Simulation summary

YInS3 in P21/m, at 300 K
functional: r2SCAN+rVV10
median speed of the phonons responsible for heat conduction along the hardest heat-flow direction: 1.3 km s⁻¹
κ-weighted median phonon lifetime for transport along the least conductive direction: 19 ps

AsPO4 in Pnma, 300 K
functional: r2SCAN+rVV10
median speed of the phonons responsible for heat conduction along the hardest heat-flow direction: 1.7 km s⁻¹
κ-weighted median phonon lifetime for transport along the least conductive direction: 9.4 ps

Y2AgZnAs2O2 in P-4m2, 300 K
functional: DFT (r2SCAN)
median speed of the phonons responsible for heat conduction along the hardest heat-flow direction: 1.9 km s⁻¹
κ-weighted median phonon lifetime for transport along the least conductive direction: 30 ps

CsErZnSe3 in Cmcm, 600 K
functional: r2SCAN+rVV10
median group velocity of heat-carrying phonons along the direction of highest thermal conductivity: 1.3 km s⁻¹
median phonon lifetime (heat-carrying modes, κ_max direction): 4.5 ps

InOBr (indium oxide bromide) in Pmmn, 300 K
functional: r2SCAN+rVV10
median speed of the phonons responsible for heat conduction along the hardest heat-flow direction: 1.2 km s⁻¹
κ-weighted median phonon lifetime for transport along the least conductive direction: 31 ps

α-calcium chromite, 300 K
functional: r2SCAN+U
median speed of the phonons responsible for heat conduction along the hardest heat-flow direction: 3.0 km s⁻¹
κ-weighted median phonon lifetime for transport along the least conductive direction: 15 ps

AgAuTeS3 in P21/m, 300 K
functional: DFT (r2SCAN)
median speed of the phonons responsible for heat conduction along the hardest heat-flow direction: 1.0 km s⁻¹
κ-weighted median phonon lifetime for transport along the least conductive direction: 30 ps

CsGa3S5 in P21/c, 300 K
functional: r2SCAN+rVV10
median speed of the phonons responsible for heat conduction along the hardest heat-flow direction: 1.2 km s⁻¹
κ-weighted median phonon lifetime for transport along the least conductive direction: 23 ps

NiPS3 (nickel hexathiohypodiphosphate) in R-3, 300 K
functional: r2SCAN+rVV10
median speed of the phonons responsible for heat conduction along the hardest heat-flow direction: 2.0 km s⁻¹
κ-weighted median phonon lifetime for transport along the least conductive direction: 38 ps

Na2Cr2TiS6 in C2/m, at 600 K
functional: DFT (r2SCAN)
median speed of the phonons responsible for heat conduction along the hardest heat-flow direction: 1.6 km s⁻¹
κ-weighted median phonon lifetime for transport along the least conductive direction: 2.6 ps

CoMn4O8 in C2/m, 300 K
functional: r2SCAN+U
median speed of the phonons responsible for heat conduction along the hardest heat-flow direction: 2.0 km s⁻¹
κ-weighted median phonon lifetime for transport along the least conductive direction: 12 ps

Mg3CoCl8 in R-3m, 600 K
functional: r2SCAN+U+rVV10
median group velocity of heat-carrying phonons along the direction of highest thermal conductivity: 2.5 km s⁻¹
median phonon lifetime (heat-carrying modes, κ_max direction): 2.8 ps

BaAu2SiS4 in I222, 600 K
functional: r2SCAN+rVV10
median group velocity of heat-carrying phonons along the direction of highest thermal conductivity: 1.2 km s⁻¹
median phonon lifetime (heat-carrying modes, κ_max direction): 4.2 ps

Sn3O4 (tritin tetraoxide) in Pbam, 300 K
functional: DFT (r2SCAN)
median group velocity of heat-carrying phonons along the direction of highest thermal conductivity: 2.4 km s⁻¹
median phonon lifetime (heat-carrying modes, κ_max direction): 12 ps

nalipoite (NaLi2PO4), 300 K
functional: DFT (r2SCAN)
median speed of the phonons responsible for heat conduction along the hardest heat-flow direction: 2.9 km s⁻¹
κ-weighted median phonon lifetime for transport along the least conductive direction: 7.8 ps

Ag3F8 in P21/c, 300 K
functional: DFT (r2SCAN)
median group velocity of heat-carrying phonons along the direction of highest thermal conductivity: 1.3 km s⁻¹
median phonon lifetime (heat-carrying modes, κ_max direction): 3.4 ps